DFT results

Formula & System & Theory & Remark & Energy barrier from the adsorbed reactants to the transition state [eV] & Transition-state energy relative to the separated reactants [eV] & ΔE‡_rev [eV] \\
\hline
amorphous SiO2 with a surface concentration of 1.4 free –OH sites/nm² & etch step (*O)2Si(OH)2 + H2O(g) → (*O)Si(OH)3 + *OH (H2O breaking the Si-O back bond, with a neighbouring group of the surface as the proton's relay; once the site has reacted with 1 H2O), at the Si that starts bonded to O at 1.61, O at 1.62, O at 1.63 and O at 1.63 Å, whose 1.63 Å bond breaks, 1.45 nm² cell & r2SCAN+rVV10 & this method missed its lab check on barriers; one patch of a glass that a learned potential made; one site of one small amorphous model; the surface is metastable, as it has a lower form & 2.54 & 1.91 & 2.14 \\